First-principles data

According to r2SCAN+SOC, a neutral Pd-on-Sb antisite in PdPtSb2 (space group P-3m1) (36-atom cell, from the pure elements) (remark: doubtful: it includes the strain energy of another functional's geometry) has an E_form of 0.9 eV. According to HSE06, a neutral W vacancy in WPt6Ag (space group P4/mmm) (32-atom cell, from the pure elements) (remark: doubtful: it includes the strain energy of another functional's geometry) has an E_form of 2.3 eV. At the SevenNet-0+D3(BJ) (machine-learned potential) level, a neutral Cd vacancy (next to 4 Se) in Cd5Se4Te (space group I-4) (30-atom cell, from the pure elements) shows an E_form of 2.2 eV. At the vdW-DF2 level, a neutral S-on-Se antisite (site 1 of 2) in Mo3VS6Se2 (space group P3m1) (36-atom cell, from the pure elements) (remark: doubtful: it includes the strain energy of another functional's geometry) shows an E_form of -0.9 eV.